First-principles data

[mTASK] orthorhombic cesium palladium sulfide Cs2PdS2 (Immm), (010) surface, 18.4 Å film: ionization potential (IP) = 3.4 eV